DFT results

[LAK with a full core hole on r2SCAN geometries] amorphous indium gallium zinc oxide with an atomic ratio of In:Ga:Zn = 1:3:2, O atom (neighbours Ga at 1.92 Å (which has 4 O), Ga at 1.97 Å (4 O), In at 2.18 Å (5 O); 2.51 Å from the defect) at an O vacancy (charge +2; the missing O was bonded to 1 In and 2 Ga; nearest metals Ga at 2.3 Å, In at 2.3 Å, Ga at 2.8 Å, Ga at 3.2 Å and Ga at 3.2 Å) (remark: such values missed their lab check; a learned potential made the glass): shift of the onset of the O K-edge absorption (relative to the same atom without the defect) = -0.51 eV, shift of the centroid of the O K-edge absorption (relative to the same atom without the defect) = -0.13 eV
[DFT (PBEsol)] α-cristobalite SiO2(101) with 4.9 single silanols per nm², band of the Si-O stretch of OH bonded to Hf and Si (one mode per cell) at the reacting site after the step O-HfCl3* + H2S → O-HfCl2(SH)* + HCl (earlier: HfCl4 binds at O-H and loses Cl as HCl), 1.6 nm² cell (remark: such values missed their lab check in r2SCAN+rVV10; the product may have lower forms): harmonic wavenumber = 805 cm-1
[rev-vdW-DF2] reaction N2H4* → 2 NH2* on Ru(0001) precovered with 3.1 Me-amd per nm², 1.59 nm² cell, Me-amd: N,N'-dimethylacetamidinate: N-N distance in the transition state (breaking bond) = 1.86 Å, magnitude of the transition state's imaginary frequency (rigid slab) = 425 cm-1, net Bader charge on the adsorbate in the transition state = -0.12 e, zero-point correction to the forward barrier = -0.11 eV
[r2SCAN+rVV10] a bilayer of GaSe-type GaInS2 (S-Ga-In-S from the bottom) midway between AbbA BaaB and AbbA CbbC stacking, sites lettered from the bottom, anions in capitals (remark: not checked against measurements): energy relative to AbbA BaaB stacking = 16.70 meV per unit cell, interlayer spacing between the facing atomic planes = 3.225 Å, electrostatic potential step (vacuum above minus below) = -782.9 mV
[RPBE//rev-vdW-DF2] SiH2Cl2 adsorbed on Ni-terminated δ-Ni2Si(100) (axes b < a < c) precovered with 13.4 Si per nm², 1.05 nm² cell (remark: the same calculation in rev-vdW-DF2 missed its lab check on clean surfaces; it may split as it lands; it binds differently on the clean surface): change in adsorption energy from the clean surface (positive if weaker) = 1.27 eV
[HISS] zinc-blende SiC, rhodium incorporated on the silicon sublattice, net magnetization 0 μB (q = +1), 1 μB (q = 0): mass-weighted displacement ΔQ between the charge states (+1/0) = 0.76 amu^½ Å, largest displacement of an atom between the charge states (+1/0) = 0.08 Å
[DFT (PBEsol)] Si(111), with one OH on each top Si atom, band of the Hf-Cl stretch of Cl bonded to Hf (mixed with the motion of the slab's own bonds; 2 modes per cell) at the reacting site after the step O-H* + HfCl4 → O-HfCl3* + HCl, 1.2 nm² cell (remark: an idealized termination; the product may have lower forms; less sure, as it couples to atoms that were held): harmonic wavenumber (intensity-weighted mean) = 349 cm-1
[r2SCAN with HSE06 band edges] ordered Hf0.5Zr0.5O2 in P-1, rhenium incorporated on the zirconium sublattice, ordered phase of the alloy (remark: spin-orbit coupling matters here, and is left out; less sure for a partly filled d or f shell; a charge may not be stable; the host's gap may be too narrow): transition level above valence band (0/-1) = 4.53 eV, transition level below conduction band (0/-1) = 0.85 eV, transition level above valence band (-1/-2) = 4.65 eV, transition level below conduction band (-1/-2) = 0.73 eV, transition level above valence band (-2/-3) = 4.68 eV, transition level below conduction band (-2/-3) = 0.70 eV
[r2SCAN on r2SCAN+rVV10 geometries] hydroxylated monoclinic ZrO2(-111), with 4.5 bridging OH per nm², O atom (in C4H13HfN2O; bonded to H and Hf, and to Zr of the surface) of the adsorbed product of the step O-Hf(NMe2)3* + H2O → O-Hf(NMe2)2(OH)* + HNMe2 (earlier: Hf(NMe2)4 binds at O-H and loses NMe2 as HNMe2), coverage 0.75 per nm² (remark: the product may have lower forms): Bader charge of O (ground state) = -1.35 e, Bader charge of O (with the core hole, counting its charge) = -0.83 e, adsorbate's gain of Bader electrons with the core hole (which overstates the charge transfer) = 0.22
[r2SCAN+rVV10] tetragonal (P42/nmc) Hf0.75Zr0.25O2 with Ge on 6.25% of the cation sites, stress-free, one quasi-random Hf23Zr7Ge2O64 cell: mean Bader charge of Ge = 2.50 e, mean Bader charge of Hf = 2.74 e, mean Bader charge of Zr = 2.70 e, mean Bader charge of O = -1.36 e
[DD-r2SCAN] rutile (TiO2), yttrium incorporated on the titanium sublattice, net magnetization 1 μB (q = 0), 0 μB (q = -1) (remark: depends on the cell's size; from an extrapolated curve; such values missed their lab check): relaxation energy (charge 0, from the geometry of charge -1) = 1.12 eV, Huang Rhys factor (charge 0, from the geometry of charge -1) = 29
[LAK on r2SCAN geometries] amorphous In-Ga oxide (In:Ga = 1:2), O atom (neighbours Ga at 1.85 Å (which has 4 O), In at 2.17 Å (6 O), Ga at 2.21 Å (5 O), In at 2.28 Å (6 O); 3.78 Å from the defect) at an O vacancy holding one H (charge +1; as H on metal; the missing O was bonded to 3 Ga; nearest metals Ga at 1.9 Å, Ga at 2.3 Å, Ga at 2.7 Å, Ga at 2.9 Å and Ga at 2.9 Å) (remark: such values missed their lab check; a learned potential made the glass; the sign means little, as η is near 1): quadrupole coupling C_Q of ¹⁷O = -2.01 MHz, field-gradient asymmetry η = 0.93
[r2SCAN on HSE06 geometries] monoclinic HfO2 in P21/c, Ti on Hf's site next to interstitial O, charge +1, spin 1/2, about C1 symmetry, nucleus: O with 3 Hf at 2.06 to 2.12 Å and 1 O at 2.22 Å, 2.22 Å from the atom with the most spin (remark: in a test radical the isotropic part was over 25% off the all-electron value): isotropic ¹⁷O hyperfine coupling a = -34.9 MHz, axial ¹⁷O hyperfine coupling b (A∥ = a + 2b) = -29.4 MHz
[HSE06 ΔSCF on r2SCAN geometries] amorphous gallium zinc oxide with an atomic Ga:Zn ratio of 1:1, O atom (of those within 4 Å) whose 1s level changes most at interstitial H (charge -1) (remark: not checked against measurements; a learned potential made the glass; some sites aren't minima in HSE06; some sites include a lasting rearrangement of the glass; most sites probably have a lower form): scatter (1σ) of the core-level O 1s binding-energy shift (over 34 sites) = 0.45 eV
[r2SCAN ΔSCF on r2SCAN+rVV10 geometries] clean NiSi(010) (Pnma setting, b the shortest axis), C atom (bonded to H and 2 C; one of 2 alike) of intact adsorbed CoCp2, adsorbed at a surface density of 0.89 × 10¹⁴ per cm² (remark: its lab check passed, but had no case like this; the thin slab distorts; the surface is metastable, as it has a lower form; partly dissociated, with a bond stretched by over 18%; a bond of the surface opens): core-level C 1s binding energy (from the Fermi level, calibrated to one measured line) = 284.18 eV
[optB88-vdW//rev-vdW-DF2] AlH(CH3)2* → Al(CH3)2* + H* on the Al-terminated RuAl(100) surface with 11.2 CO/nm² preadsorbed, slab cell with a surface area of 1.07 nm² (remark: the same calculation in rev-vdW-DF2 missed its lab check on clean surfaces' barriers; the layer rearranges into a higher form than its reference, and a lower one may exist; an adsorbed state may be short-lived; the surface itself rearranges): reverse activation barrier from the separately adsorbed products = 1.04 eV